{"compound": "Sr2P2O7", "space_group": "C2/m", "method": "SevenNet-0+D3(BJ) (machine-learned potential)", "Voigt–Reuss–Hill shear modulus [GPa]": 22.97, "Hill Young's modulus E_H [GPa]": 62.80, "VRH Poisson's ratio": 0.367, "longitudinal sound speed in the polycrystalline material [km/s]": 5.540, "transverse wave speed c_T in a polycrystalline solid [km/s]": 2.541, "Θ_D (elastic) [K]": 347.1}
{"compound": "FeCo3Pt", "space_group": "P21/m", "method": "EAM (force field)", "Voigt–Reuss–Hill shear modulus [GPa]": 47.54, "Hill Young's modulus E_H [GPa]": 130.9, "VRH Poisson's ratio": 0.377, "longitudinal sound speed in the polycrystalline material [km/s]": 4.458, "transverse wave speed c_T in a polycrystalline solid [km/s]": 1.981, "Θ_D (elastic) [K]": 292.9}
{"compound": "Co8P8Te5Se3", "space_group": "P1", "method": "SevenNet-0 (machine-learned potential)", "Voigt–Reuss–Hill shear modulus [GPa]": 37.16, "Hill Young's modulus E_H [GPa]": 100.2, "highest zone-center phonon frequency of the computed cell [cm^-1]": 346.0, "mixing energy relative to CoPSe and CoPTe in the Pbca structure [meV/atom]": 7.423, "VRH Poisson's ratio": 0.348, "longitudinal sound speed in the polycrystalline material [km/s]": 4.806}
{"compound": "SrPbCu4O6", "space_group": "C2/m", "method": "MACE-MPA-0 (machine-learned potential)", "Voigt–Reuss–Hill shear modulus [GPa]": 33.20, "Hill Young's modulus E_H [GPa]": 87.71, "highest zone-center phonon frequency of the computed cell [cm^-1]": 522.2, "VRH Poisson's ratio": 0.321, "longitudinal sound speed in the polycrystalline material [km/s]": 4.426, "transverse wave speed c_T in a polycrystalline solid [km/s]": 2.273}
{"compound": "W5Cr", "space_group": "C2/m", "method": "MACE-MPA-0 (machine-learned potential)", "Voigt–Reuss–Hill shear modulus [GPa]": 138.8, "Hill Young's modulus E_H [GPa]": 367.8, "VRH Poisson's ratio": 0.325, "longitudinal sound speed in the polycrystalline material [km/s]": 5.527, "transverse wave speed c_T in a polycrystalline solid [km/s]": 2.816, "Θ_D (elastic) [K]": 377.9}
{"compound": "Zr2I2BrCl", "space_group": "P1", "method": "PET-OMat-S+D3(BJ) (machine-learned potential)", "Voigt–Reuss–Hill shear modulus [GPa]": 16.68, "Hill Young's modulus E_H [GPa]": 41.45, "highest zone-center phonon frequency of the computed cell [cm^-1]": 286.8, "mixing energy relative to ZrICl and ZrIBr in the Cm structure [meV/atom]": 2.048, "VRH Poisson's ratio": 0.243}
{"compound": "RbKMgH4", "space_group": "I4mm", "method": "PET-MAD-S 1.6 (machine-learned potential)", "Voigt–Reuss–Hill shear modulus [GPa]": 19.36, "Hill Young's modulus E_H [GPa]": 44.99, "elastic tensor component C11 [GPa]": 50.04, "elastic tensor component C12 [GPa]": 11.70, "elastic tensor component C13 [GPa]": 8.96, "elastic tensor component C33 [GPa]": 41.54}
{"compound": "MgPb2S2Se", "space_group": "P-3m1", "method": "SevenNet-l3i5 (machine-learned potential)", "Voigt–Reuss–Hill shear modulus [GPa]": 25.46, "Hill Young's modulus E_H [GPa]": 66.43, "elastic tensor component C11 [GPa]": 80.72, "elastic tensor component C12 [GPa]": 41.48, "elastic tensor component C13 [GPa]": 43.10, "elastic tensor component C33 [GPa]": 94.20}
{"compound": "AuSnSb", "space_group": "F-43m", "method": "MACE-MPA-0 (machine-learned potential)", "Voigt–Reuss–Hill shear modulus [GPa]": 3.48, "Hill Young's modulus E_H [GPa]": 10.25, "elastic tensor component C11 [GPa]": 84.77, "elastic tensor component C12 [GPa]": 55.11, "elastic tensor component C44 [GPa]": 0.46, "VRH Poisson's ratio": 0.474}
{"compound": "HfCrRuAl", "space_group": "F-43m", "method": "MACE-MPA-0 (machine-learned potential)", "Voigt–Reuss–Hill shear modulus [GPa]": 94.78, "Hill Young's modulus E_H [GPa]": 238.2, "elastic tensor component C11 [GPa]": 276.7, "elastic tensor component C12 [GPa]": 106.3, "elastic tensor component C44 [GPa]": 101.8, "VRH Poisson's ratio": 0.257}
{"compound": "Cd6S5Se", "space_group": "C222", "method": "Stillinger-Weber (force field)", "Voigt–Reuss–Hill shear modulus [GPa]": 39.63, "Hill Young's modulus E_H [GPa]": 97.36, "highest zone-center phonon frequency of the computed cell [cm^-1]": 377.7, "VRH Poisson's ratio": 0.228, "longitudinal sound speed in the polycrystalline material [km/s]": 4.745, "transverse wave speed c_T in a polycrystalline solid [km/s]": 2.816}
{"compound": "BaSeAs2O8", "space_group": "C2/m", "method": "SevenNet-0 (machine-learned potential)", "Voigt–Reuss–Hill shear modulus [GPa]": 13.83, "Hill Young's modulus E_H [GPa]": 35.74, "highest zone-center phonon frequency of the computed cell [cm^-1]": 854.6, "VRH Poisson's ratio": 0.292, "longitudinal sound speed in the polycrystalline material [km/s]": 3.290, "transverse wave speed c_T in a polycrystalline solid [km/s]": 1.784}